DFT results

PBE run on CrNbS4 in #187, biaxial ε_∥ = +2.4%, (0001) plane (remark: doubtful) finished: DOS within ~0.2 eV of E_F = 0.612 states/eV per atom
PBEsol run on RbScTi2O6 in #121 finished: m_e* = 1.28 mₑ
PBE run on CdHg5S6 in #6, under biaxial strain of -2.25% in the (001) plane, other dimensions fixed (remark: doubtful) finished: E_strain = 10.37 meV/atom
PBE run on ordered Sn0.5Si0.5Se2 in #3 (remark: doubtful) finished: m_e* = 1.26 mₑ